DFT results

In2Ga3Al2Sb7 (R3m, #160) / PET-OMat-S (machine-learned potential) / bulk modulus: 41 GPa